DFT results

N2(ads) → 2 N(ads) on Ru(0001) covered with 9.8 NH nm⁻², 1.02 nm² cell by RPBE//rev-vdW-DF2 (remark: the barrier may be too high, as the path starts above the reactants' lowest state; the layer rearranges into a higher form than its reference, and a lower one may exist) → Ea,rev (from separately adsorbed products) 1.92 eV, apparent activation barrier, referenced to the gas-phase reactant 3.06 eV, transition-state destabilisation relative to the clean surface, both energies referenced to the gas (positive = less stable) 1.54 eV
reaction Al(N(CH3)3)* → Al* + N(CH3)3* on Rh(111) precovered with 9.9 AlCl per nm², 1.01 nm² cell by RPBE//rev-vdW-DF2 (remark: the layer rearranges into a higher form than its reference, and a lower one may exist; the saddle has no imaginary mode on a rigid slab; the surface itself rearranges) → Ea,rev (from separately adsorbed products) 1.05 eV
reaction HCl* → Cl* + H* on Si-terminated tetragonal MoSi2(112) precovered with 8.1 Cl per nm², 1.24 nm² cell by rev-vdW-DF2 (remark: this method missed its lab check on clean surfaces' barriers; the surface itself rearranges; the layer has a lower arrangement that the search missed; counts from the reactant's rearranged layer; the top may be too high, as its layer is in a higher form than the reactant's; may include a further rebuilding of the surface) → Ea,rev (from separately adsorbed products) 1.12 eV
the reaction H2* → 2 H* on Ir(111) precovered with 2.5 (EtCp) per nm², 1.61 nm² cell by optB88-vdW//rev-vdW-DF2 (remark: the same calculation in rev-vdW-DF2 missed its lab check on clean surfaces' barriers; the saddle is mainly another motion than the bond's breaking) → Ea,rev (from separately adsorbed products) 1.13 eV, apparent activation barrier, referenced to the gas-phase reactant 0.36 eV
NH3* + Cl* → NH2* + HCl* on Mo(110) predosed to 5.3 Cl per nm², 1.12 nm² cell by r2SCAN+rVV10//rev-vdW-DF2 (remark: the same calculation in rev-vdW-DF2 missed its lab check on clean surfaces' barriers; an adsorbed state may be short-lived) → Ea,rev (from separately adsorbed products) 0.29 eV
reaction HF* → F* + H* on Al-terminated θ-CuAl2(001) precovered with 10.9 F per nm², 1.46 nm² cell by RPBE//rev-vdW-DF2 (remark: the surface itself rearranges; the layer has a lower arrangement that the search missed; the barrier may be too high, as the path starts above the reactants' lowest state; counts from the reactant's rearranged layer; the top may be too high, as its layer is in a higher form than the reactant's; the search may have missed a lower arrangement of the layer; may include a further rebuilding of the surface; the saddle is mainly another motion than the bond's breaking) → Ea,rev (from separately adsorbed products) 2.49 eV
the reaction OH* → H* + O* on Co/Si-terminated CoSi(100) precovered with 15.4 Si per nm², 1.17 nm² cell by optB88-vdW//rev-vdW-DF2 (remark: the same calculation in rev-vdW-DF2 missed its lab check on clean surfaces' barriers; the surface itself rearranges; the layer rearranges into a higher form than its reference, and a lower one may exist; the barrier may be too high, as the path starts above the reactants' lowest state) → Ea,rev (from separately adsorbed products) 1.86 eV